| Formula | Symmetry | Method | Result |
|---|---|---|---|
| GaLu2InO6 | R3 | MACE-MPA-0+D3(BJ) (machine-learned potential) | c44 70.31 GPa; highest phonon frequency at q = 0 for the cell used in the calculation 613.6 1/cm; enthalpy of mixing ΔH_mix from the R3 end members GaIn₃O₆ and GaLu₃O₆ -1.234 meV per atom; isotropic Poisson ratio (VRH) 0.318; speed of sound (longitudinal, polycrystalline) 5.469 km/s; aggregate shear-wave velocity VS 2.824 km/s |
| AlAs₅In₄ | R3m | PET-OMAD-S+D3(BJ) (machine-learned potential) | c44 23.19 GPa |
| B₈Sc₃Y | P6/mmm | MACE-MPA-0 (machine-learned potential) | c44 152.6 GPa; highest phonon frequency at q = 0 for the cell used in the calculation 757.6 1/cm; enthalpy of mixing ΔH_mix from the P6/mmm end members ScB₂ and YB₂ 26.30 meV per atom; isotropic Poisson ratio (VRH) 0.187; speed of sound (longitudinal, polycrystalline) 10.25 km/s; aggregate shear-wave velocity VS 6.359 km/s |
| HgS₃Zr | R3̄c | MACE-MPA-0 (machine-learned potential) | c44 23.57 GPa; isotropic Poisson ratio (VRH) 0.348; speed of sound (longitudinal, polycrystalline) 4.404 km/s; aggregate shear-wave velocity VS 2.128 km/s; Debye temperature ΘD from the average sound velocity 248.8 K |
| MoN₂Ti | P6̄m2 | PET-OMAD-S (machine-learned potential) | c44 158.3 GPa |
| Y2In2AlGa3O12 | R3 | SevenNet-l3i5+D3(BJ) (machine-learned potential) | c44 65.67 GPa; highest phonon frequency at q = 0 for the cell used in the calculation 660.4 1/cm; enthalpy of mixing ΔH_mix from the R3 end members YInGa₂O₆ and YInAl₂O₆ 1.563 meV per atom; isotropic Poisson ratio (VRH) 0.324; speed of sound (longitudinal, polycrystalline) 6.623 km/s; aggregate shear-wave velocity VS 3.378 km/s |
| Co₃Cu | P6̄m2 | EAM (force field) | c44 57.18 GPa |
| CdCoO₂ | R3̄m | MACE-MPA-0 (machine-learned potential) | c44 61.00 GPa |